Calculated properties

cubic silicon nitride (biaxially strained by -0.8% in the (110) plane) was studied in GFN1-xTB (tight binding), where its electron effective mass equals 1.05 m_e. Measurements on Si3N4 (amorphous) find an electron mass of 0.5 m_e (film, approximate value).
Within PET-OMat-S (machine-learned potential), tetragonal lanthanum ruthenium aluminum oxide (La2RuAlO6) (space group P4/mmm) is found to have an elastic constant C44 of 30.35 GPa, a Poisson's ratio (Hill average) of 0.355, a longitudinal speed of sound in a polycrystal of 6.133 km/s, a transverse speed of sound in a polycrystal of 2.907 km/s and an elastic Debye temperature of 427.3 K.